First-principles data

| Formula | Space group | System | Method | Remark | Result |
|---|---|---|---|---|---|
| non-crystalline In–Ga–Zn oxide with [In]:[Ga]:[Zn] = 2:3:1 | - | O atom (bonded to 1 In and 3 Ga; 3.99 Å from the defect) at an O vacancy (charge +2; the missing O was bonded to 2 In and 2 Ga; nearest metals Ga at 2.2 Å, In at 2.4 Å, In at 2.5 Å, Ga at 3.0 Å and Ga at 3.3 Å) | r2SCAN | such values missed their lab check; a learned potential made the glass | electric quadrupole coupling constant C_Q of the O-17 nucleus 2.98 MHz; ηQ 0.36 |
| cubic trinickel silicide | Pm-3m | Cl_i, most stable position, Cl coordination: 6 Ni | r2SCAN | rough, from a coarse k-mesh | Ω_rel 26.7 Å^3 |
| gallium monophosphide | - | Zn_Ga–O_P, charge -1, spin 1/2, about Cs symmetry, nucleus: Ga with 4 P at 2.36 to 2.37 Å, 3.94 Å from the atom with the most spin | PBEsol on HSE06 geometries | this charge is never the stable one | net unpaired spin inside the atomic Voronoi polyhedron 0.021 electrons |
| gas-phase ligand exchange Sc(Me-amd)Cp2 + AlCl3 → ScCp2Cl + Al(Me-amd)Cl2 | - | Me-amd: N,N'-dimethylacetamidinate | ωB97X-D3(BJ) | - | length of the new scandium–chlorine bond in the first reaction product 2.37 angstrom; Mayer bond order (MBO) of the newly formed Sc–Cl bond in the first product 1.00; Hirshfeld atomic charge of scandium in product 1 0.44 e; Al–N internuclear separation for the new bond in the second-listed product 1.90 angstrom; Mayer bond order between the newly bonded Al and N atoms in the second product 1.46; Hirshfeld charge of the aluminum atom in the second product 0.46 e |
| indium monophosphide | - | V_P–Si_In, lowest-energy configuration for each charge state | HSE06 | the pair may not be bound | ΔEf (q = +2, EF = E_VBM) at a hydrostatic volume change ΔV/V0 = -1.5% -23 meV; ΔEf (q = +2, EF = E_VBM) at a hydrostatic volume change ΔV/V0 = +1.5% 5 meV; formation energy relative to the unstrained crystal at -2% biaxial strain in the (001) plane, most stable orientation, defect charge +2, Fermi energy at the valence band edge 82 meV; formation energy relative to the unstrained crystal at +2% biaxial strain in the (001) plane, most stable orientation, defect charge +2, Fermi energy at the valence band edge 232 meV; E_form(ε = -1%) − E_form(ε = 0), uniaxial σ ∥ [110], q = +2, EF = EV, lowest-energy orientation 80 meV; E_form(ε = +1%) − E_form(ε = 0), uniaxial σ ∥ [110], q = +2, EF = EV, lowest-energy orientation 48 meV |
| reaction [La(C2H5O7P2)(H2O)5](aq) ⇌ [La(C2H4O7P2)(H2O)5]⁻(aq) + H⁺(aq) | - | ligand, in any protonation state: 1-hydroxyethane-1,1-diphosphonate | ωB97M-V/SMD//B3LYP-D4 with no outer waters and a literature proton hydration energy | this method missed its lab check; the method's mean absolute error on like measurements is 4.1 log units | pKa value at 25 °C 9.7; standard reaction Gibbs energy at 25 °C 55.3 kJ/mol |
| clean NiAl(110) surface | - | ordered monolayer of the alkyne C20H38 (R-C≡CH → RCC* + ½ H2, R = octadecyl), Γ = 4.33 molecules nm⁻², 1/cell | r²SCAN+rVV10 on rev-vdW-DF2 geometries | not checked against measurements | reaction energy per molecule relative to the uncoated surface and gas-phase molecules (negative = favorable) -2.94 eV; work function of the bare surface 4.90 eV |
| Ru at the coincidence interface of Rh(111) with Ti(0001) | - | one solute atom per 1.00 nm², matched at 16:13 surface cells, rotated by 13.9°, Ti strained by 1.6% and 1.6% | PBEsol | the same calculation in r2SCAN missed its lab check; an idealized interface, with no sites tried inside the Ti; a lower structure may exist; the conductor would break within itself first | change in Griffith work of interfacial separation per solute atom (Rice-Wang, negative if embrittling), solute on the rhodium fracture surface -0.20 eV |
| amorphous HfO2 bearing 6.7 OH groups per square nanometer | - | C atom (bonded to 3 H and N) of intact adsorbed HNEtMe, adsorption density 0.84 nm⁻² | HSE06 ΔSCF on r²SCAN+rVV10 geometries | not checked against measurements; one small patch, and a learned potential made the glass | core-level C 1s binding-energy shift (relative to C bonded to 3 H and N in gaseous HNEtMe) -0.82 eV |
| OH adsorbed on Al-terminated D023-ZrAl3(110) | - | - | rev-vdW-DF2 | this method missed its lab check | formation energy w.r.t. H2O(g) + H2(g) -1.68 eV |
| adsorbed Fe monomer on clean NiSi(010) (Miller indices referred to the Pnma cell with shortest edge b) | - | - | r²SCAN+rVV10 | probably depends on the cell's size; functionals disagree on its spin; the thin slab distorts; the surface is metastable, as it has a lower form | nearest-neighbor Si distance at the lowest-energy site 2.31 angstrom; vertical distance above the outermost atom of the clean surface, at the minimum-energy site 0.55 angstrom; net atomic charge from Bader analysis at the most stable site 0.20 e; absolute value of the Hirshfeld-projected spin moment on the adatom, most stable site 2.53 Bohr magnetons |
| GaN(0001) surface with Cl at three-quarter coverage with respect to the top Ga layer | - | one impact of a neutral 25 eV Kr atom, normally incident, aimed 1.42 Å from Cl at height 1.8 Å and 0.16 Å from Ga at depth 0.1 Å, substrate temperature 0 K, depths relative to the highest substrate atom, negative above it | r²SCAN molecular dynamics | one trajectory, not a mean | distance from the impinging particle to its closest neighbor after 66.5 fs of simulation time 1.88 angstrom; distance from the impinging particle to its closest neighbor after 145.1 fs of simulation time 2.86 angstrom; distance from the impinging particle to its closest neighbor after 209.7 fs of simulation time 2.74 angstrom; distance from the impinging particle to its closest neighbor after 285.5 fs of simulation time 3.18 angstrom; distance from the impinging particle to its closest neighbor after 330.4 fs of simulation time 4.16 angstrom |
| initially clean Rh(100) after adsorption of 10.5 Cl atoms per nm² | - | removal of one surface atom as Rh(g), 1.15 nm² surface cell | r²SCAN+rVV10 | not checked against measurements; an upper bound; r2SCAN+rVV10's magnetism here may be an artefact | minimum removal energy over the sites sampled, any ligands coming from the surface 6.01 eV |
| clean Ir(111) | - | band of the C-O stretch of CO bonded to three Ir (one mode per cell) at the reacting site after the step CoCp(CO)2 → Co(C5H5)(CO)* + CO*, cell area 1.0 nm² | PBEsol | the product may have lower forms | bond length averaged over the stretching bonds 1.202 angstrom |
| reaction Ta(CH3O)5(gas) + 9/2 Al(CH3)3(gas) ⟶ Al3Ta(solid) + 3/2 Al(CH3O)(CH3)2(gas) + 7/2 CO(gas) + 21/2 CH4(gas) | - | - | rev-vdW-DF2 | this method missed its lab check, putting depositions too far uphill | electronic contribution to the reaction energy -0.20 eV; reaction Gibbs energy at 200 °C with all gaseous species at partial pressures of 1 bar -5.78 eV; reaction Gibbs energy at 300 °C with all gaseous species at partial pressures of 1 bar -6.86 eV; reaction Gibbs energy at 400 °C with all gaseous species at partial pressures of 1 bar -7.91 eV |
| the second transition state in the aqueous cleavage of the Si-O bond of Si(CH2CH2CF3)(CH3)2-OSiH3 (a cluster model of a silylated oxide or low-k film) by acid hydrolysis with H3O⁺ | - | 3 further explicit waters, etchant at 1 mol/L, associative path; at this point: Si-O breaks | ωB97M-V/SMD//B3LYP-D4 | - | Si(central)–O(leaving) Wiberg index 0.18; partial charge on the central Si from IAO population analysis 1.52 e; IAO charge on the leaving O -0.88 e |
| monoclinic zirconium oxide | - | Ta_Zr–Al_Zr, charge +1, spin 1/2, about C1 symmetry, nucleus: Zr with 7 O at 2.04 to 2.36 Å, 2.36 Å from the atom with the most spin | HSE06 | a lower, rearranged state exists; the isotropic part lacks core polarization | Zr-91 spin-dipolar hyperfine constant A_dip (A∥ = A_iso + 2A_dip) 0.60 MHz |
| gallium monoarsenide | - | V_Ga–Te_As, charge -1, spin 1/2, about Cs symmetry, nucleus: Ga with 4 As at 2.45 to 2.47 Å, 2.45 Å from the atom with the most spin | DD-PBE0 on HSE06 geometries | sensitive to the k-mesh; the isotropic part lacks core polarization | ⁶⁹Ga isotropic hyperfine coupling -32.7 MHz; dipolar hyperfine coupling T(⁶⁹Ga) (A∥ = A_iso + 2T) 2.41 MHz |
| monoclinic gallia | - | S_O–N_O, charge -1, on the O site with 4 Ga at 1.87 to 2.07 Å and the O site with 3 Ga at 1.84 to 1.94 Å, atom: N with 4 Ga at 1.85 to 1.99 Å, part of the defect | r²SCAN ΔSCF | such values missed their lab check | N 1s core-level shift with respect to N_O in the -1 charge state 0.03 eV; initial-state component of the N 1s XPS chemical shift, referenced to nitrogen substituting for oxygen in the -1 charge state 0.11 eV; final-state relaxation contribution to the N 1s BE shift (reference: N on the O sublattice at charge -1) -0.08 eV |
| Ga-Zn-O in the amorphous phase (Ga:Zn at. ratio 1:5) | - | Zn atom (with a share of the trapped electrons; neighbours O at 1.99, 2.02 and 2.31 Å; nearest metal Zn at 2.42 Å; 3.27 Å from the defect) at interstitial H (charge -1; as a hydroxyl; nearest metals Zn at 2.5 Å, Zn at 2.5 Å, Zn at 3.3 Å, Zn at 3.4 Å and Zn at 3.6 Å) | HSE06 ΔSCF on r²SCAN geometries | not checked against measurements; a learned potential made the glass; it may ionize in a larger cell; metals trap two of the electrons, and in HSE06 such forms are almost never as stable as charge +1; without the cell's charged background, about 0.2 eV higher per unit of positive charge | ΔBE(Zn 2p) relative to the Zn mean in the defect-free film -0.34 eV |
| non-crystalline In–Ga–Zn oxide with [In]:[Ga]:[Zn] = 1:3:6 | - | O atom (bonded to 4 Zn at 1.95 to 2.02 Å), defect-free, melt-quenched sample 5 | HSE06 on r²SCAN geometries | such values missed their lab check; a learned potential made the glass | electric quadrupole coupling constant C_Q of the O-17 nucleus -0.96 MHz |
| orthorhombic titanium monosilicide | Pnma | W in solid solution, chemical potentials bounded by the elemental phases or spontaneous vacancy formation, competing compounds not considered | RPBE on r²SCAN geometries | not checked against measurements; this route is in doubt | Q_int (equilibrium, Ti-rich, from the most stable site) 5.23 eV; Q_int (equilibrium, Si-rich, from the most stable site) 6.71 eV |
| zinc monoxide | - | Al_Zn–Ag_Zn, charge +1, spin 1/2, about C1 symmetry, nucleus: Zn with 4 O at 1.96 to 1.99 Å, 3.36 Å from the atom with the most spin | r²SCAN on HSE06 geometries | - | ⁶⁷Zn quadrupolar coupling constant CQ 6.90 MHz; net unpaired spin inside the atomic Voronoi polyhedron 0.006 electrons |
| bixbyite indium sesquioxide | - | V_In–Ti_In, on In bonded to 6 O at 2.18 Å on average and In bonded to 6 O at 2.19 Å on average, magnetization 2 μB per cell at charge +2 and 1 μB per cell at charge +1 | DD-r²SCAN | the same atoms are lower as another defect; such values missed their lab check | FWHM at 0 K of the luminescence from electron capture by a centre of charge +2 0.49 eV |
| aqueous-phase scission of the germanium–oxygen bond in Ge(OH)3-OGe(OH)3 (a molecular model for GeO2) by the HF2⁻ ion | - | 4 extra explicit H2O, [etchant] = 1 M, associative pathway | r²SCAN-D4/SMD//B3LYP-D4 | this method missed its lab check; in ωB97M-V/SMD it lies below a neighboring minimum, so is no barrier from that side | relative Gibbs energy of TS2 (hydrogen transfer, 25 °C, separated reactants as zero) -12.1 kJ/mol |
| 4H-SiC(0001) with one OH on every top-layer Si atom | - | ordered monolayer of the silanetriol C6H7F9O3Si (O-H* + R-Si(OH)3 → O-Si(OH)2R* + H2O, R = 1H,1H,2H,2H-perfluorohexyl) | r²SCAN+rVV10 on rev-vdW-DF2 geometries | not checked against measurements; on the hexagonally stacked one of this polytype's two terraces; the silanes aren't cross-linked; a small difference, which magnifies errors | differential reaction energy per molecule from 2.44 to 3.05 molecules/nm² (negative = favorable) -1.1 eV; differential reaction energy per molecule from 3.05 to 3.49 molecules/nm² (negative = favorable) -0.9 eV |
| reaction MoCp2Cl2(g) + 5/3 O2(g) → Mo(s) + 4/3 CpH(g) + 10/3 CO(g) + 2 HCl(g) | - | - | CCSD(T) with measured sublimation enthalpies | - | ΔH(298 K) of reaction -4.02 eV |
| Ga-Zn-O in the amorphous phase (Ga:Zn at. ratio 5:1) | - | O atom (of a hydroxyl; neighbours Ga at 1.91 Å (which has 4 O), Ga at 1.94 Å (5 O); H at 0.970 Å; 0.97 Å from the defect) at interstitial H (charge +1; as a hydroxyl; nearest metals Ga at 2.4 Å, Ga at 2.5 Å, Ga at 2.9 Å, Ga at 3.0 Å and Ga at 3.0 Å), spectral broadening 1 eV, measured ZnO peak used as the energy calibration standard | r²SCAN with half a core hole | such values missed their lab check; a learned potential made the glass | oxygen K-edge XAS onset (0.25 Mb cross-section threshold) 534.40 eV; centre of gravity of the oxygen K-edge X-ray absorption spectrum over 528–548 eV 540.64 eV; position of the 1st of 2 absorption peaks at the O K edge 537.3 eV; O K-edge absorption peak energy (2nd of 2 peaks) 544.2 eV |
| Pca2₁ HfO2 with Mg on 3.12% and Ta on 6.25% of the cation sites | - | relaxed lattice parameters and positions (zero stress), one Hf29Ta2MgO64 SQS, no configurational averaging | r²SCAN+rVV10 | not checked against measurements | orientationally averaged ε∞ 4.76 |
| threefold-coordinated Ga atom with one dangling bond and three N neighbours, near the interface between SiO2 and GaN(1-100) | - | 0.7 Å into the GaN from interface 2, total charge 0, reaction: Ga• + H2O → Ga-OH + H | RPBE | one path at one site in one model; a doubtful saddle; no saddle lies above both ends; not checked against measurements | apparent reaction barrier measured from the isolated neutral dangling bond and gaseous H2O 2.14 eV |
| Ga-Zn-O in the amorphous phase (Ga:Zn at. ratio 1:1) | - | Zn atom (neighbours O at 1.89, 1.92, 2.06 and 2.48 Å; nearest metal Ga at 2.90 Å; 3.07 Å from the defect) at an O vacancy (charge +2; the missing O was bonded to 1 Ga and 3 Zn; nearest metals Ga at 2.2 Å, Zn at 2.7 Å, Zn at 2.8 Å, Zn at 2.8 Å and Zn at 3.1 Å) | r2SCAN | such values missed their lab check; a learned potential made the glass; includes a lasting rearrangement of the glass | C_Q(⁶⁷Zn) 34.4 MHz; ηQ 0.84 |
| gaseous ScEt2(OH) | - | name: diethyl(hydroxo)scandium | PBE0-D3(BJ)//ωB97X-D3(BJ) | not checked against measurements | ionisation energy (vertical) 7.74 eV; adiabatic ionization energy 7.15 eV; adiabatic electron affinity including structural rearrangement of the anion 0.39 eV; vertical detachment energy of the rearranged anion 0.78 eV |